Simulation summary

r2SCAN predicts that Pb(SeO3)2 (P21/c) has an enthalpy of formation of -0.84 eV per atom.